Computed values

With DD-PBE0 on HSE06 geometries, we obtain for Te on Si's site next to Te on Si's site in diamond cubic Si in Fd-3m (charge +1, spin 1/2, about C3v symmetry, nucleus: Te with 3 Si at 2.56 to 2.57 Å, part of the defect, 2.56 Å from the atom with the most spin) (remark: probably depends on the cell's size; the isotropic part lacks core polarization) an isotropic hyperfine constant a_iso of tellurium-125 of -1710 MHz and an anisotropic ¹²⁵Te hyperfine constant b (A∥ = a + 2b) of -40.8 MHz.